First-principles data

Within r2SCAN-D4//rev-vdW-DF2, gaseous HfC20H40O5 in the saturated vapor over solid Hf2(thd)2(OiPr)6 (P-1 molecular solid, Z(prim) = 1, ordered approximant of a disordered structure) (remark: the same calculation in rev-vdW-DF2 missed its lab check on differences between like compounds; melting and decomposition are ignored; this method overstates metal-organics' vapor pressures, on average over tenfold; a very soft mode may overstate the entropy and pressure) is found to have a mole fraction at the temperature giving a vapor pressure of 1 Torr of 0.037.